Computed values

Calculations on the product complex of the gas-phase protolysis Co(tmeda)Cl2 + HI → Co(tmeda)ClI + HCl (quartet; tmeda: tetramethylethylenediamine) with ωB97X-D3(BJ) yield an entropy at 298 K and 1 bar relative to the separated reactants of -135.4 J/(mol K), a total Hirshfeld charge on the first reactant's atoms of 0.18 e and a net spin population on the first reactant's atoms of 2.91.
Calculations on a C atom (bonded to 2 C and O) of intact adsorbed acetylacetone (enol) on surface-hydroxylated m-ZrO$_{2}$(-111) (4.5 OH_br/nm²) (coverage 0.75 per nm²) with r²SCAN ΔSCF on r²SCAN+rVV10 geometries (remark: not checked against measurements; at best metastable, as a reacted form is lower; a bond of the surface opens) yield a core-level C 1s binding-energy shift (relative to C bonded to O and 2 C in gaseous Hacac, 1.31, 1.38 and 1.49 Å from its heavy neighbours) of -1.31 eV, an initial-state part of the C 1s shift (relative to C bonded to O and 2 C in gaseous Hacac, 1.31, 1.38 and 1.49 Å from its heavy neighbours) of -0.09 eV and a final-state (screening) part of the C 1s shift (relative to C bonded to O and 2 C in gaseous Hacac, 1.31, 1.38 and 1.49 Å from its heavy neighbours) of -1.22 eV.
With PBEsol ΔSCF on r²SCAN+rVV10 geometries, we obtain for a C atom (in C2H6N; bonded to 3 H and N; one of 2 alike) of the adsorbed product of the step Ta(NMe2)5 → Ta(NMe2)4* + NMe2* on pristine molybdenum (110) substrate (coverage 0.89 per nm²) (remark: not checked against measurements; the product may have lower forms) a core-level C 1s binding-energy shift (relative to C bonded to 3 H and N in gaseous Ta(NMe2)5, after adding the adsorbate-free surface's work function) of -0.33 eV.
With r²SCAN, we obtain for N at an interstitial site (N$_{i}$) in Pd (space group Fm-3m) (most stable site without zero-point energy, N next to 4 Pd) (remark: run without spin, though r2SCAN would give the crystal moments) a shortest N-Pd distance of 1.88 Å and a distance of N from the nearest ideal Pd site of 1.69 Å.